Crystal & Space group & Case & Method & Remark & Result \\
\hline
hexagonal Cr3GaC2 & #194 & Sb_Cr defect (6-fold site), 1 in 24 & PBEsol & doubtful & ΔE_sub 7.22 eV \\
MgLa3O & Pm-3m & neutral La vacancy, 40-atom cell, from the pure elements & vdW-DF2 & doubtful: it includes the strain energy of another functional's geometry & E_form 0.98 eV \\